## RbFePdF6 (P42/mmc)
r²SCAN+U results
theoretical energy band gap: 1.44 eV

## Ta<sub>3</sub>GeC (Cmcm)
PBE results
total magnetic moment per atom: 0.00 μ_B/atom